SevenNet-0 (machine-learned potential) predicts that CaAlSi [I41md, no. 109] has a formation enthalpy of -0.4 eV/atom.

HSE06 predicts that a (100) film of CaNiCN (about 9 Å thick (on the ordered crystal's own axes), with Pb for the outermost Ca) has a theoretical energy gap of 0.0 eV.

HSE06 gives a substitutional antimony impurity at the germanium site (SbGe) in YPdZnGe2 [I-4m2, no. 119] (1 in 10) (remark: doubtful) a substitutional energy of 0.5 eV.

r²SCAN gives the (100) surface of CoPdNi2 [I-4m2] (5.4 Å film) (remark: doubtful: it includes the strain energy of another functional's geometry) a surface energy σ of 2.1 J/m2.

PBEsol predicts that the (10-10) surface of NiAs-type CoS [P63/mmc] (11.4 Å film) has an E_vac − E_F of 5.2 eV. When CoS (P63/mmc) is measured, the work function is 4.21 eV (powder, UPS).

LDA gives a neutral vanadium antisite on the nickel site (site 3 of 3) in V3Ni5 [Pbam, no. 55] (32-atom cell, Ni-rich) (remark: doubtful: it includes the strain energy of another functional's geometry) a formation energy of 1.1 eV.

LDA predicts that the (11-20) surface of Ba4SSe3 [R-3m] (4.6 Å film) (remark: doubtful: it includes the strain energy of another functional's geometry) has a surface energy σ of 0.6 J/m2.

r²SCAN predicts that a neutral vanadium vacancy defect (Va_{V}) (6-fold site) in V3Ni4Si4 [Immm, no. 71] (33-atom cell) (remark: doubtful) has a cell spin magnetic moment of 8.873 μ_B.

PBEsol gives the (11-20) surface plane of Zr2S [P-3m1, no. 164] (10.6 Å film) an E_vac − E_F of 3.4 eV.

PBEsol gives the (100) surface plane of SrCuNiF6 [C2, no. 5] (8.1 Å film) an EA of 6.0 eV.

r²SCAN predicts that a neutral germanium interstitial (Ge_{i}) in Ge2Si5 [I-4m2, no. 119] (70-atom cell) has a maximum atomic displacement in the host lattice of 2.427 Å.

PBEsol predicts that N substituting for C (4-fold site) in SnSi7C2Ge6 [Cm] (1 in 6) has an a-axis length of 6.553 Å, a lattice constant b of 3.786 Å, a c-axis lattice parameter of 24.80 Å, an average distance from the dopant site to its nearest neighbor of 1.821 Å and a relative change in volume per atom of 0.222 %.

PET-OMat-S (machine-learned potential) gives a freestanding sheet of TaMoS4 [Pmma, no. 51] (1 layer) (remark: doubtful: it includes the strain energy of another functional's geometry) a formation enthalpy of -1.0 eV/atom.

rMS-RPBEl gives the (110) surface of LaCuIn2 [Cmcm] (8.3 Å film) (remark: doubtful: it includes the strain energy of another functional's geometry) a surface energy σ of 1.0 J/m2.

r²SCAN gives the (010) surface plane of Ni3Si4 [C2/m, no. 12] (5.4 Å film) an E_vac − E_F of 4.9 eV.

LDA predicts that Ti2Te3 [C2/m, no. 12] has a near-Fermi-level density of states (DOS, window half-width ≈ 0.2 eV) of 0.890 states/eV per atom.